DFT results

Eu2TiF8 [C2/m]; DFT-r2SCAN; shortest Ti–F distance 1.87 Å; shortest Eu–F distance 2.37 Å
La2Cu15Zn2 [R-3m]; DFT-r2SCAN; La 5d PDOS per atom integrated over occupied states 2.6; barycentre of the filled part of the La 5d band referenced to the Fermi energy -2.76 eV; La 4f PDOS per atom integrated over occupied states 0.2; barycentre of the filled part of the La 4f band referenced to the Fermi energy -2.36 eV; Cu 3d PDOS per atom integrated over occupied states 9.8; barycentre of the filled part of the Cu 3d band referenced to the Fermi energy -3.21 eV
VCrGa [I4mm]; DFT-r2SCAN; elastic stiffness constant C11 222 GPa; elastic stiffness constant C12 70.9 GPa; elastic stiffness constant C13 68.7 GPa; elastic stiffness constant C33 233 GPa; elastic stiffness constant C44 116 GPa; elastic stiffness constant C66 127 GPa
CsCeCrO4 [Imma]; r2SCAN+U; hole mass along the b-axis 2.9 m_e; m_h* (∥ a) 3.3 m_e; m_h* (∥ c) 4.3 m_e
KCoO2 [I-42d]; DFT-HSE06; calculated band gap 2.78 eV
AgS2O6F2 (silver(II) fluorosulfate) [P21/c]; DFT-r2SCAN; G-modulus 6.1 GPa; tensile modulus 16.4 GPa; ν 0.35; crystallographic density D_x 3.09 g/cm3; bulk modulus 17.5 GPa; universal anisotropy factor A_U 1.1
Cs3Pu3SbS8 [R-3m]; r2SCAN+rVV10; D(E_F) 0.62 per eV per atom
SrBi2Mo4O16 [C2/c]; DFT-r2SCAN; average electron effective mass 3.00 m_e
YNi2 [P6/mmm]; DFT-r2SCAN; average Bader charge of Y 1.71 e; average Bader charge of Ni -0.86 e
RaSrCrAmO6 [C2/c]; r2SCAN+U; energy above the ground-state hull 69 meV atom⁻¹; crystallographic density D_x 8.35 g/cm3; SOC-corrected formation energy -2.889 eV atom⁻¹
Ni2PdCu [P4/mmm]; DFT-r2SCAN; Re(ε) at 633 nm -11; dielectric loss factor ε″ at 633 nm wavelength 18
ScCoAl [Pnma]; DFT-r2SCAN; plasma energy 2.06 eV; rms band velocity at the Fermi level 2.30 ×10⁵ m/s; resistivity–mean free path product (ρλ) 29.2 ×10⁻¹⁶ Ω m²; lowest free-carrier plasma energy 1.61 eV; largest intraband plasma frequency 2.63 eV; ρ_0λ along the best axis 18.8 ×10⁻¹⁶ Ω m²